crystal  space group  functional  result
ZrNb2AlC2  R-3m  r2SCAN meta-GGA  bulk modulus B 191 GPa
vertical PtSTe/WSSe heterostructure of monolayers  -  r2SCAN+rVV10  interface binding energy 16.0 meV/Å^2; separation between the two sheets 3.74 angstrom; interface dipole barrier -0.00913 eV